Calculated properties

## Ba3P14 (P2_1/c), at 600 kelvin
r²SCAN results
lattice component of thermal conductivity (κl): 0.46 W/(m·K)
kL (no isotope scattering): 0.46 W/(m·K)
lattice thermal conductivity κL for 100 nm grains: 0.43 W/(m·K)
phononic thermal diffusivity: 0.30 mm²/s
isochoric heat capacity per unit volume: 1.54 MJ/(m³ K)
heat-capacity-weighted anharmonic phonon linewidth as a percentage of frequency: 7.8

## InAlWO6 (P-31c), at 300 kelvin
r²SCAN results
lattice component of thermal conductivity (κl): 8.6 W/(m·K)
kL (no isotope scattering): 8.6 W/(m·K)
lattice thermal conductivity κL for 100 nm grains: 5.4 W/(m·K)
phononic thermal diffusivity: 3.2 mm²/s
isochoric heat capacity per unit volume: 2.70 MJ/(m³ K)
heat-capacity-weighted anharmonic phonon linewidth as a percentage of frequency: 1.7

## Gd3BiO7 (P-1), at 600 kelvin
r²SCAN results
lattice thermal conductivity along the a axis: 1.8 W/(m·K)
κL along b: 1.8 W/(m·K)
κ_lat (c axis): 2.0 W/(m·K)

## KSnAs (P6_3mc), at 600 kelvin
r2SCAN+rVV10 results
lattice thermal conductivity along the a axis: 1.9 W/(m·K)
κL along b: 1.9 W/(m·K)
κ_lat (c axis): 1.0 W/(m·K)

## Ba3Al2N4 (C2/c), at 300 kelvin
r²SCAN results
lattice component of thermal conductivity (κl): 2.1 W/(m·K)
kL (no isotope scattering): 2.1 W/(m·K)
lattice thermal conductivity κL for 100 nm grains: 1.8 W/(m·K)
phononic thermal diffusivity: 1.1 mm²/s
isochoric heat capacity per unit volume: 1.90 MJ/(m³ K)
heat-capacity-weighted anharmonic phonon linewidth as a percentage of frequency: 2.6

## NiCrF6 (R-3), at 300 kelvin
r2SCAN+U results
lattice thermal conductivity along the a axis: 6.9 W/(m·K)
κL along b: 6.9 W/(m·K)
κ_lat (c axis): 9.4 W/(m·K)

## MnInAlS4 (I-4), at 600 kelvin
r²SCAN results
lattice component of thermal conductivity (κl): 3.5 W/(m·K)
kL (no isotope scattering): 3.5 W/(m·K)
lattice thermal conductivity κL for 100 nm grains: 2.1 W/(m·K)
phononic thermal diffusivity: 2.0 mm²/s
isochoric heat capacity per unit volume: 1.73 MJ/(m³ K)
heat-capacity-weighted anharmonic phonon linewidth as a percentage of frequency: 2.3

## Na2PtTeO6 (P-31c), at 600 kelvin
r²SCAN results
lattice thermal conductivity along the a axis: 5.5 W/(m·K)
κL along b: 5.5 W/(m·K)
κ_lat (c axis): 1.3 W/(m·K)

## LiTbO2 (Pnma), at 300 kelvin
r²SCAN results
lattice thermal conductivity along the a axis: 6.0 W/(m·K)
κL along b: 6.5 W/(m·K)
κ_lat (c axis): 4.5 W/(m·K)

## NaCrSe2 (R-3m), at 600 kelvin
r²SCAN results
lattice component of thermal conductivity (κl): 3.2 W/(m·K)
kL (no isotope scattering): 3.2 W/(m·K)
lattice thermal conductivity κL for 100 nm grains: 2.8 W/(m·K)
phononic thermal diffusivity: 1.6 mm²/s
isochoric heat capacity per unit volume: 1.97 MJ/(m³ K)
heat-capacity-weighted anharmonic phonon linewidth as a percentage of frequency: 3.4

## Yb2CuGe4O12 (P-1), at 300 kelvin
r²SCAN results
lattice component of thermal conductivity (κl): 4.2 W/(m·K)
kL (no isotope scattering): 4.2 W/(m·K)
lattice thermal conductivity κL for 100 nm grains: 3.0 W/(m·K)
phononic thermal diffusivity: 1.8 mm²/s
isochoric heat capacity per unit volume: 2.37 MJ/(m³ K)
heat-capacity-weighted anharmonic phonon linewidth as a percentage of frequency: 1.9

## NiU3O10 (P-1), at 600 kelvin
r2SCAN+U results
lattice component of thermal conductivity (κl): 2.6 W/(m·K)
kL (no isotope scattering): 2.6 W/(m·K)
lattice thermal conductivity κL for 100 nm grains: 2.3 W/(m·K)
phononic thermal diffusivity: 0.98 mm²/s
isochoric heat capacity per unit volume: 2.69 MJ/(m³ K)
heat-capacity-weighted anharmonic phonon linewidth as a percentage of frequency: 5.0

## Sr2ZnBiN (P2_1/m), at 600 kelvin
r2SCAN+rVV10 results
lattice thermal conductivity along the a axis: 1.1 W/(m·K)
κL along b: 1.4 W/(m·K)
κ_lat (c axis): 0.81 W/(m·K)

## Tl2ZrS3 (P21/m), at 300 K
r2SCAN+rVV10 results
lattice component of thermal conductivity (κl): 0.98 W/(m·K)
kL (no isotope scattering): 0.99 W/(m·K)
lattice thermal conductivity κL for 100 nm grains: 0.85 W/(m·K)
phononic thermal diffusivity: 0.63 mm²/s
isochoric heat capacity per unit volume: 1.55 MJ/(m³ K)
heat-capacity-weighted anharmonic phonon linewidth as a percentage of frequency: 4.3

## Rb2PtTe2 (Immm), at 300 kelvin
r2SCAN+rVV10 results
lattice thermal conductivity along the a axis: 3.5 W/(m·K)
κL along b: 1.0 W/(m·K)
κ_lat (c axis): 1.2 W/(m·K)

## R-diniobium pentoxide (C2/m), at 300 kelvin
r²SCAN results
lattice thermal conductivity along the a axis: 7.1 W/(m·K)
κL along b: 11 W/(m·K)
κ_lat (c axis): 10 W/(m·K)
experimental value: Nb2O5 (amorphous): thermal conductivity 1.1 W/(m K) (film, 298 K, after heating to 500 C, picosecond thermoreflectance), thermal conductivity 1 W/(m K) (film, 298 K, before heating, picosecond thermoreflectance)